Simulation summary

| formula | space group | case | method | remark | result |
|---|---|---|---|---|---|
| 4H-SiC | P6_3mc, No. 186 | vacancy-F pair (V_Si–F_i), 4H polytype, charge -1, spin 1, on the hexagonal site of Si, about Cs symmetry, nucleus: Si with 4 C at 1.82 to 1.90 Å, 1.82 Å from the atom with the most spin, mean of 4 alike | PBEsol on HSE06 geometries | - | local spin population from Voronoi analysis 0.010 electrons |
| quartz (SiO2) | P3_221, No. 154 | O-O pair (O_i–O_i), charge -1, spin 1/2, about C1 symmetry, nucleus: Si with 4 O at 1.59 to 1.63 Å, 3.21 Å from the atom with the most spin | DD-PBE0 on HSE06 geometries | - | local spin population from Voronoi analysis 0.000 electrons |
| beta-Si3N4 | P6_3/m, No. 176 | N on the Si site (NSi), charge -2, spin 1/2, about C1 symmetry, nucleus: Si with 4 N at 1.73 to 1.78 Å, 2.76 Å from the atom with the most spin | hybrid DFT (HSE06) | - | local spin population from Voronoi analysis 0.017 electrons; Ns↑ − Ns↓ in the atom's PAW sphere 0.002 electrons; p-orbital spin population in the atom's PAW sphere 0.004 electrons; d contribution to the site's PAW-sphere spin magnetisation 0.004 electrons |
| Si-I | - | S-vacancy complex (SSi–VSi), charge -1, spin 1/2, about Cs symmetry, nucleus: Si with 3 Si at 2.36 to 2.43 Å, with the most spin, mean of 2 alike | DD-PBE0 on HSE06 geometries | sensitive to the k-mesh | local spin population from Voronoi analysis 0.220 electrons |
| monoclinic HfO2 | - | Si-O pair (Si_Hf–O_i), charge +1, spin 1/2, about C1 symmetry, nucleus: Hf with 8 O at 2.03 to 2.68 Å, 2.68 Å from the atom with the most spin | r2SCAN on HSE06 geometries | - | local spin population from Voronoi analysis -0.003 electrons |